Cr3Si/H-terminated diamond(111) interface by r2SCAN with HSE06 band edges (remark: this method failed its lab check) => electron barrier height 4.84 eV, hole barrier height 0.46 eV